Simulation summary

Calculations on SrMg2P2O8 (P-3, trigonal) with MACE-MPA-0 (machine-learned potential) yield a lowest optical phonon frequency at Γ (imaginary shown as negative) of 84.21 cm⁻¹.
Calculations on a 2D sheet of tungsten disulphide (strained -0.5% along both in-plane axes) with DFT (PBEsol) yield a computed E_gap of 2.0 eV.
Calculations on Ta3Cr7FeAl (P3m1, trigonal) with DFT (r2SCAN) yield a ρ of 10.36 g/cm^3, an average nearest-neighbor distance ⟨d_NN⟩ of 2.515 angstrom, a length of lattice vector a of 4.795 angstrom, a lattice parameter c of 7.968 angstrom and a mean first-shell distance at the Cr site of 2.563 angstrom.
Calculations on TaIrGe (P-42m, tetragonal) with DFT (r2SCAN) yield a c33 of 282.1 GPa, a c44 of 82.15 GPa, a Poisson's ratio (Voigt–Reuss–Hill average) of 0.326, a polycrystalline P-wave velocity of 4.739 km s⁻¹, a transverse acoustic velocity v_T in polycrystalline form of 2.408 km s⁻¹ and a θ_D from elastic constants of 305.1 K.
With PBEsol+DMFT, we obtain for MnAu2Ag6 (P-1, triclinic) (-2% uniaxial strain parallel to [100]) a maximum dynamically screened moment of a d shell in the paramagnetic state of 3.818 μ_B and a max. d-shell μ_inst of 3.894 μ_B.
Calculations on Ti3SnC (Pm-3m) with SevenNet-l3i5 (machine-learned potential) yield a bulk modulus B_0 of 164 GPa.
With hybrid DFT (HSE06), we obtain for CaLaGa4 (F-43m, cubic) a computed E_gap of 0.0 eV.
Calculations on SrFe2Se4 (I4/m, tetragonal) ((001) in-plane biaxial strain of +1.6%) with DFT (PBEsol) yield a magnetic moment per atom of 0.2 Bohr magnetons per atom.
Calculations on LaYScAlO6 (R3, rhombohedral) with DFT (PBEsol) (remark: doubtful) yield a hole effective mass m_h* harmonically averaged over directions of 1.037 m0.
Calculations on ZrMo6P4 (P-6m2, hexagonal) (with the lattice vectors of ZrFe6P4) with DFT (PBEsol) yield a N(E) within ~0.4 eV of E_F of 0.664 states/eV per atom.
Calculations on Zn2Zr3O8 (C2/m, monoclinic) with SevenNet-l3i5 (machine-learned potential) yield a lowest optical phonon frequency at Γ (imaginary shown as negative) of 65.12 cm⁻¹.
With PET-MAD-S 1.6+D3(BJ) (machine-learned potential), we obtain for zircon-type LuVO4 (I41/amd) a c44 of 50.56 GPa, a Poisson's ratio (Voigt–Reuss–Hill average) of 0.328, a polycrystalline P-wave velocity of 5.812 km s⁻¹, a transverse acoustic velocity v_T in polycrystalline form of 2.944 km s⁻¹ and a θ_D from elastic constants of 421.8 K.
Calculations on CoIrF6 (P3) with DFT (PBEsol) yield a ΔE_f of -1.5 eV per atom.
Calculations on Ta4CoAl3 (Cm) with PET-OMat-S (machine-learned potential) (remark: without LO-TO splitting) yield a highest-frequency Γ mode without LO–TO splitting of 336 cm⁻¹.
With WC, we obtain for Mg2Zr2NiPdIn2 (P-4m2, tetragonal) a N(E) within ~0.2 eV of E_F of 0.429 states/eV per atom.
With PET-OMat-S (machine-learned potential), we obtain for ZrCo6Ge4Si2 (P-6m2, hexagonal) a lowest optical phonon frequency at Γ (imaginary shown as negative) of -80.64 cm⁻¹.